Calculated properties

tetragonal Rh2TiGe (space group I4/mmm, #139)
functional: HSE06
average volume per atom: 13.9 Å³ per atom